Formula  Space group  Method  Result  observed
HfNaSe2  R-3m  r²SCAN  mass density 6.74 g/cm^3; ΔE vs. competing phases 40 meV per atom; electronic density of states at the Fermi level N(EF) 0.36 per eV per atom  -
juangodoyite C2CuNa2O6  P21/c  r²SCAN+U  mass density 3.01 g/cm^3; ΔE vs. competing phases -28 meV per atom  density 2.984 g/cm³ (juangodoyite, powder, calculated from X-ray cell)